Computed values

Crystal, Symmetry, System, Theory, Remark, Result
Li2BaMnV2O8, P-3, "neutral vanadium-on-lithium antisite defect, 42-atom cell", DFT (r2SCAN), -, total spin magnetic moment of the cell 19 μB; maximum spin magnetic moment on a single atom 4.250 μB
Na2SnF6 (sodium hexafluorostannate), P-31m, "mercury substituting for sodium, 1 in 6", MS-B86bl, -, total spin magnetic moment of the cell 0.998 μB; maximum spin magnetic moment on a single atom 0.473 μB
NaAgF4, Fmmm, "calcium substituting for sodium, 1 in 4", MS2, -, total spin magnetic moment of the cell 1 μB; maximum spin magnetic moment on a single atom 0.145 μB
kesterite Cu2ZnGeS4, I-4, "Ni substituting for Cu (site 2 of 2), 25% Ni", MGGAC, -, total spin magnetic moment of the cell 0.999 μB; maximum spin magnetic moment on a single atom 0.923 μB
Sb4O5Cl2, P21/c, "sulfur substituting for chlorine, 1 in 8", r2SCAN+rVV10, -, total spin magnetic moment of the cell 1 μB; maximum spin magnetic moment on a single atom 0.386 μB
Na8Cu5O10, Cm, "neutral vacancy on the copper sublattice (site 2 of 3), 46-atom cell", HISS, -, total spin magnetic moment of the cell 3 μB; maximum spin magnetic moment on a single atom 0.720 μB
Sc2S3 (scandium(III) sulfide), Fddd, "titanium substituting for scandium (site 1 of 2), 1 in 16", DFT (r2SCAN), -, total spin magnetic moment of the cell 1 μB; maximum spin magnetic moment on a single atom 0.713 μB
Ga6P2AsSb3, P3m1, "neutral vacancy on the gallium sublattice (next to 3 As and 1 Sb), 36-atom cell", DFT (r2SCAN), "doubtful: the moment doesn't fit the electron count, so bands are partly filled on this k-mesh", total spin magnetic moment of the cell 0.603 μB; maximum spin magnetic moment on a single atom 0.085 μB
InGa6P5As2, R3m, "neutral vacancy on the phosphorus sublattice (site 5 of 5), 42-atom cell", r2SCANh, doubtful, total spin magnetic moment of the cell 1 μB; maximum spin magnetic moment on a single atom 0.132 μB
SnZnSSe, -, "bromine substituting for selenium in a sheet, 25% Br", DFT (r2SCAN), -, total spin magnetic moment of the cell 1 μB; maximum spin magnetic moment on a single atom 0.161 μB
Cs2KIrF6, Fm-3m, "lead substituting for iridium, 1 in 4", r2SCAN+rVV10, -, total spin magnetic moment of the cell 1 μB; maximum spin magnetic moment on a single atom 0.330 μB
rhombohedral BiAlO3, R3c, "Ta substituting for Bi, 1 in 8", DFT (r2SCAN), -, total spin magnetic moment of the cell 1.999 μB
MgFeRhPt, F-43m, "silver substituting for rhodium, 1 in 8", DFT-PBEsol, doubtful, total spin magnetic moment of the cell 31.51 μB
Ti2Nb4Co7, R3m, "Ta substituting for Ti (15-fold site), 1 in 8", DFT (r2SCAN), doubtful: two programs disagree under PBEsol, total spin magnetic moment of the cell 36.26 μB
ordered KCaP0.5As0.5, P4mm, "silicon substituting for arsenic, 1 in 4", hybrid DFT (HSE06), -, total spin magnetic moment of the cell 1 μB; maximum spin magnetic moment on a single atom 0.485 μB
In3Al4AsSb6, R3m, "neutral vacancy on the indium sublattice (next to 1 As and 3 Sb), 42-atom cell", r2SCAN+D3(BJ), "doubtful: the moment doesn't fit the electron count, so bands are partly filled on this k-mesh", total spin magnetic moment of the cell 0.723 μB; maximum spin magnetic moment on a single atom 0.188 μB
TlSe-type In0.5Ga0.5Te, I4/mcm, "rhodium substituting for indium, 1 in 8", r2SCAN+rVV10, -, total spin magnetic moment of the cell 1.943 μB; maximum spin magnetic moment on a single atom 1.572 μB
KNbO3, P4mm, "Cr substituting for Nb, 16.7% Cr", LDA+U, -, total spin magnetic moment of the cell 1 μB; maximum spin magnetic moment on a single atom 1.223 μB
CsCu3O2, P-3m1, "platinum substituting for copper, 11.1% Pt", optB88-vdW, "doubtful: the moment doesn't fit the electron count, so bands are partly filled on this k-mesh", total spin magnetic moment of the cell 0.630 μB; maximum spin magnetic moment on a single atom 0.205 μB
fergusonite YNbO4, C2/c, "C substituting for O (4-fold site), 1 in 16", PBEsol+SOC, -, total spin magnetic moment of the cell 2 μB; maximum spin magnetic moment on a single atom 0.683 μB; highest atom-resolved orbital moment mL in absolute value 0.001 μB
rhombohedral lanthanum aluminate, -, "lead substituting for aluminum, 12.5% Pb", DFT-PBEsol, -, total spin magnetic moment of the cell 1 μB; maximum spin magnetic moment on a single atom 0.211 μB
KThCuS3, Cmcm, "neutral copper-on-sulfur antisite defect (5-fold site), 36-atom cell", DFT (r2SCAN), -, total spin magnetic moment of the cell 1 μB; maximum spin magnetic moment on a single atom 0.105 μB
H2Cd2O3, -, "neutral H vacancy in a sheet, 28-atom cell", DFT-PBEsol, -, total spin magnetic moment of the cell 1 μB; maximum spin magnetic moment on a single atom 0.393 μB
In6AlP7, R3m, "lead substituting for indium (site 2 of 6), 1 in 18", BEEF-vdW, doubtful, total spin magnetic moment of the cell 0.249 μB; maximum spin magnetic moment on a single atom 0.028 μB